Simulation summary

crystal	space group	functional	remark	result	lab value
bct Sn	I4/mmm, no. 139	rVV10	-	electronic density of states near the Fermi level (within about 0.2 eV) 0.588 states/eV per atom; average Fermi velocity 13.98 10⁵ m/s; polycrystalline shear modulus in the Voigt-Reuss-Hill approximation 9.28 GPa; polycrystalline Young's modulus (Hill) 25.97 GPa; elastic constant C11 46.06 GPa; elastic constant C12 39.36 GPa	Sn (I41/amd): shear modulus 20 GPa; Sn (β, I41/amd): Young's modulus 50 GPa (298 K)
TaMoCSn	Pmm2, no. 25	PBE	-	electronic density of states near the Fermi level (within about 0.2 eV) 0.514 states/eV per atom; average Fermi velocity 3.694 10⁵ m/s	-
WIrCoNi	Pmmm, no. 47	LDA	-	electronic density of states near the Fermi level (within about 0.2 eV) 0.710 states/eV per atom; average Fermi velocity 2.636 10⁵ m/s	-
AuCu2	P-3m1, no. 164	LDA	-	electronic density of states near the Fermi level (within about 0.2 eV) 0.289 states/eV per atom; average Fermi velocity 10.64 10⁵ m/s	-
GaBNSb	R3m, no. 160	rev-vdW-DF2	doubtful	electronic density of states near the Fermi level (within about 0.2 eV) 0.133 states/eV per atom	-
LiZn3	P6_3/mmc, no. 194	PBE	-	electronic density of states near the Fermi level (within about 0.2 eV) 0.259 states/eV per atom	-
Ti3CN2	I4/mmm	WC	-	electronic density of states near the Fermi level (within about 0.2 eV) 0.344 states/eV per atom	-
Si3Sn	Fm-3m	PBEsol	-	electronic density of states near the Fermi level (within about 0.2 eV) 0.598 states/eV per atom; average Fermi velocity 11.76 10⁵ m/s	-